| Compound | Symmetry | System | Theory | Remark | Result |
|---|---|---|---|---|---|
| ordered Hf$_{0.5}$Ti$_{0.5}$O$_2$ | I$\bar{4}$m2, tetragonal | (110) plane strained biaxially by +0.5% | SCAN | doubtful | hole effective mass m$_h$* harmonically averaged over directions 2.529 m_e |
| Cd3ZnSe2Te2 | P3m1 | - | r²SCAN | - | hole effective mass m$_h$* harmonically averaged over directions 0.254 m_e; shear modulus (VRH average) 14.88 GPa; modulus of elasticity (Hill average) 40.28 GPa; elastic stiffness coefficient c$_{11}$ 63.80 GPa; elastic stiffness coefficient c$_{12}$ 36.12 GPa |
| BaSnHf2O6 | P4/mmm | - | MS2 | doubtful | hole effective mass m$_h$* harmonically averaged over directions 0.840 m_e |
| MoCrO$_6$ | Amm2, orthorhombic | +3.6% equibiaxial strain in (001), other strain components zero | PBEsol | - | hole effective mass m$_h$* harmonically averaged over directions 1.666 m_e; strain energy E$_s$ 22.70 meV atom⁻¹; average in-plane stress (tensile positive) 7.345 GPa |